First-principles data

Compound; Symmetry; Functional; Result
tetragonal SnBe2Ge2As2Te; P-4m2, #115; G0W0 with spin-orbit coupling; theoretical bandgap 0.53 eV
Ta4Nb4NiBeSi2; P4; r2SCAN; "modulus of rigidity (G) 122 GPa; Young's modulus 305 GPa"
orthorhombic Zr2Sc2GeSi2Se; Cmcm, #63; r2SCAN; "modulus of rigidity (G) 70 GPa; Young's modulus 174 GPa"
monoclinic Ti7Hf4MgN12; P2/m, #10; r2SCAN; "ρ 8.35 g/cm3; E_coh 6.76 eV per atom; DOS at EF 0.354 per eV per atom"